Calculations on the (11-20) surface of MgHf2C (space group R3m) (film thickness 4.9 Å) with HISS yield a density of states within about 0.2 eV of the Fermi energy of 0.782 states/eV per atom.
Calculations on the point defect Al(In)^0 in ordered Sc0.625In0.25Al0.125N (space group C222) (supercell size: 48 atoms, reference: pure elements) with PET-OMat-S (machine-learned potential) yield an energy of formation of -2.79 eV.
With r²SCAN, we obtain for ScIr6Si4 (space group P-6m2) an a-axis length of 6.988 Å and a c-axis lattice parameter of 3.761 Å.
Calculations on the point defect V(O)^0 in SrMnTeO6 (space group P312) (supercell size: 27 atoms, reference: pure elements) with r²SCAN yield an energy of formation of 3.29 eV.
Calculations on the (1 1 0) surface of Ti3Co5Al2 (space group P4/mmm) (film thickness 4.1 Å) with PBEsol+DMFT yield a maximum dynamically screened moment of a d shell in the paramagnetic state of 0.219 μB, a largest equal-time local magnetic moment of any d shell of 1.624 μB and a quasi-particle mass in units of the bare band mass of 1.315.
With PET-MAD-S 1.6 (machine-learned potential), we obtain for Sc2HfGa (space group P4/mmm) a C44 of 72.72 GPa, a Poisson's ratio (Hill) of 0.273, a longitudinal acoustic velocity (polycrystalline average) of 4.405 km/s, a S-wave velocity of the polycrystalline material of 2.461 km/s and a Debye temperature from elastic wave velocities of 295.5 K.
Calculations on a (100) film of MgPt2In (t_film ≈ 8 Å, surface ∥ parent {110}_tet, Al replacing the outermost In) with HSE yield a density of states within about 0.2 eV of the Fermi energy of 0.298 states/eV per atom.
Calculations on AlTe (space group Fm-3m) with r²SCAN yield an incompressibility of 57 GPa.
With MS2, we obtain for a sheet of TaS2 (remark: doubtful: the cell's symmetry or starting geometry may have kept it from a lower structure) a workfunction of 6.10 eV.
With PET-OMat-S (machine-learned potential), we obtain for a neutral Al-on-Co antisite in Rh2CoAl4 (space group P4/mmm) (28-atom cell, from the pure elements) an energy of formation of 1.38 eV.
Calculations on the (11-20) surface of Rh3Cu (space group R-3m) (film thickness 5.3 Å) with r²SCAN yield a workfunction of 4.68 eV.
Calculations on the point defect S(Se)^0 in Bi4SeS2 (space group R-3m) (28-atom supercell) with rev-vdW-DF2 yield a density of states within about 0.4 eV of the Fermi energy of 0.210 states/eV per atom.
Calculations on a vanadium-for-niobium substitution in ZrNbTe4 (space group P-3m1) (sublattice concentration 1/4) with r2SCAN+rVV10 yield a density of states within about 0.4 eV of the Fermi energy of 0.402 states/eV per atom, a spin polarization around the Fermi energy of 9.60 %, a M_tot per cell of 2.946 μB and a largest atomic spin magnetic moment of 2.209 μB.
With r2SCAN+SOC, we obtain for the (1 0 0) surface of Ag4Zn5 (space group I4/mmm) (film thickness 16.5 Å) a density of states within about 0.2 eV of the Fermi energy of 0.297 states/eV per atom.
With r²SCAN, we obtain for a neutral vanadium-on-zirconium antisite in ZrVMn4 (space group F-43m) (24-atom supercell) (remark: doubtful) a density of states within about 0.4 eV of the Fermi energy of 0.863 states/eV per atom, a spin polarization around the Fermi energy of 4.98 %, a M_tot per cell of 22.61 μB and a largest atomic spin magnetic moment of 2.695 μB.
Calculations on the point defect La(Ba) in BaCuGe3 (space group I4mm) (sublattice concentration 1/5) with GGA-PBEsol (remark: doubtful) yield an energy of substitution of -0.36 eV.
With GGA-PBEsol, we obtain for the (0 1 0) surface of KCl2 (space group C2/m) (film thickness 10.8 Å) an electron affinity χ of 3.86 eV.
With GGA-PBEsol, we obtain for ordered Mg0.25Zn0.5Cd0.25O (space group Pmmm) a hole effective mass (harmonic mean over directions) of 1.807 m₀, a GH of 70.88 GPa, a Hill Young's modulus EH of 186.3 GPa, a largest normal-mode wavenumber at the simulation cell's Brillouin-zone center of 540.0 cm⁻¹, a Poisson's ratio (Hill) of 0.314 and a longitudinal acoustic velocity (polycrystalline average) of 6.328 km/s.
With r2SCAN+D3(BJ), we obtain for the point defect V(Ge)^0 (site 2 of 2) in ordered Rb1.5K0.5ZnGe (space group Pm) (32-atom supercell) (remark: doubtful: the moment doesn't fit the electron count, so bands are partly filled on this k-mesh) a M_tot per cell of 1.75 μB and a largest atomic spin magnetic moment of 0.064 μB.
Calculations on Nb2Co (space group I4/mcm) with r2SCAN+rVV10 yield a calculated energy band gap of 0.00 eV.
Calculations on Sr4PoS3 (space group Pm-3m) with HSE yield a volume of 30.9 Å³/atom.
With r²SCAN, we obtain for a neutral Sb-on-Lu antisite in LuSb2O4Cl (space group P4/mmm) (32-atom cell, from the pure elements) an energy of formation of 7.97 eV.
Calculations on the (1 0 0) surface of HfNi8 (space group I4/mmm) (film thickness 7.6 Å) with GGA-PBEsol yield a net magnetization of 0.33 μB per atom.
With GGA-PBEsol, we obtain for the point defect N(Te) in Nb5Te4 (space group I4/m) (sublattice concentration 1/12) an energy of substitution of 0.42 eV.
Calculations on a sheet of SnHgSe2 (space group R3m) (3 layers thick) with rev-vdW-DF2 yield a calculated energy band gap of 0.00 eV.
With r²SCAN, we obtain for the (110) surface of Ti3TaCoAl5 (space group P4mm) (7.9 Å film) a workfunction of 4.20 eV.
With MACE-MPA-0+D3(BJ) (machine-learned potential), we obtain for HfSHBr (space group R3m) (remark: without LO-TO splitting) a highest phonon wavenumber at q = 0 (without LO–TO splitting) of 1186 cm⁻¹.
Calculations on Cr2AgS4 (space group C2/m) with GGA-PBEsol yield a density of states within about 0.2 eV of the Fermi energy of 0.397 states/eV per atom, a spin polarization around the Fermi energy of 90.84 %, a GH of 18.76 GPa, a Hill Young's modulus EH of 51.54 GPa, a largest atomic spin magnetic moment of 2.463 μB and a Poisson's ratio (Hill) of 0.374.
With rVV10, we obtain for Mg2TeCl2 (space group R-3m) a C13 of 12.35 GPa, a C33 of 33.26 GPa, a C44 of 9.56 GPa and a Poisson's ratio (Hill) of 0.263.
With TM, we obtain for TaNi6Zn (space group P-6m2) (remark: doubtful: the average over energy may be far from the value at the Fermi level itself, and can even change the other way) a density of states within about 0.4 eV of the Fermi energy of 0.850 states/eV per atom.
With DFT-LDA, we obtain for V2CrCo (space group P4/mmm) a density of states within about 0.2 eV of the Fermi energy of 1.038 states/eV per atom, an average Fermi velocity of 2.201 10⁵ m/s, a spin polarization around the Fermi energy of 31.41 % and a largest atomic spin magnetic moment of 0.772 μB.
Calculations on Zr6MnZn5 (space group Immm) with GGA-PBEsol yield a volume of 17.5 Å³/atom.